First-principles data

| compound | symmetry | functional | result |
|---|---|---|---|
| SrLaAg₂Ge₂ | P3̄m1, #164 | r²SCAN | average Bader volume of Sr 20.1 Å3; average Bader volume of La 23.0 Å3; average Bader volume of Ag 25.1 Å3; average Bader volume of Ge 28.3 Å3 |
| Zr2AuGa3 | Cm | r²SCAN | average Bader volume of Zr 15.6 Å3; average Bader volume of Au 23.5 Å3; average Bader volume of Ga 17.5 Å3 |